Task: estimate the r²SCAN+rVV10 with HSE06 band edges result for H in an interstitial position (Hᵢ) in ZnTe (Δμ_i = 0 for all elements, relative to the elemental phases) (remark: not checked against measurements).
Answer: defect formation energy at mid-gap 1.48 eV and stable charge state q at midgap E_F -1 e